SrLa3Fe (space group Pm-3m) was studied in r²SCAN, where its first-neighbor distance r(La–Fe) equals 2.84 Å and its first-neighbor distance r(Sr–La) equals 4.02 Å. Within r²SCAN+rVV10, PbSiTe3 (space group C2/m, No. 12) is found to have a first-neighbor distance r(Si–Te) of 2.46 Å and a first-neighbor distance r(Pb–Te) of 3.07 Å.